DFT results

With r2SCAN ΔSCF, we obtain for the F–Sr complex (F(O)–Sr(La)) in A-type La₂O₃ (charge 0, on the O site with 6 La at 2.73 Å, atom: O with 3 La at 2.33 to 2.42 Å and 1 Sr at 2.40 Å, 2.4 Å from the defect) (remark: such values missed their lab check) an O 1s core-level shift relative to the same site in the perfect crystal of -0.13 eV, an O 1s binding energy minus its site-averaged value in the defect-free lattice of 0.01 eV, an initial-state contribution to the O 1s core-level shift relative to the same site in the perfect crystal of -0.17 eV and a core-hole screening component of the oxygen 1s XPS chemical shift vs. the same crystallographic site in the defect-free crystal of 0.04 eV. Calculations on an O atom (bonded to 2 Si at 1.62 to 1.69 Å with an angle of 141°; 3.4 Å from the defect's centre; 1.0 Å into the amorphous SiO2 from the Si0.5Ge0.5/SiO2 interface at the channel's upper face) at a Si dangling bond (backed by two Si and one Ge) (charge -1; 0.2 Å into the Si0.5Ge0.5 from the Si0.5Ge0.5/SiO2 interface at the channel's upper face) in a stack of HfO2/SiO2 on Si0.5Ge0.5(001) strained to Si with HSE06 ΔSCF (remark: atoms' shifts narrowly missed their lab check; one small model of the interface; the alloy is an ordered stand-in) yield an O 1s BE shift vs. the mean BE inside defect-free a-SiO₂ on the channel's top surface of -1.24 eV. Calculations on Al on Hf's site next to In on Hf's site in monoclinic HfO2 in P21/c (charge -2, atom: O with 1 Al at 1.86 Å, 1 Hf at 2.08 Å and 1 In at 2.16 Å, 1.9 Å from the defect) with PBEsol ΔSCF on r2SCAN geometries (remark: such values missed their lab check) yield an O 1s core-level shift relative to the same site in the perfect crystal of -0.88 eV and an O 1s binding energy minus its site-averaged value in the defect-free lattice of -1.11 eV. Calculations on a hydroxyl's O at interstitial H (charge -1; with two electrons trapped on metals) in amorphous indium gallium oxide with an atomic In:Ga ratio of 1:1 with r2SCAN ΔSCF (remark: a learned potential made the glass; without the cell's charged background, about 0.2 eV higher per unit of positive charge; some sites may ionize in a larger cell; some sites aren't minima in HSE06; most sites include a lasting rearrangement of the glass; most sites are probably less stable than at charge +1) yield a site-averaged oxygen 1s core-electron binding energy shift (ΔCEBE) for the 7 sites bonded to 1 indium and 1 gallium atoms, relative to the oxygen mean in the defect-free film of 0.90 eV.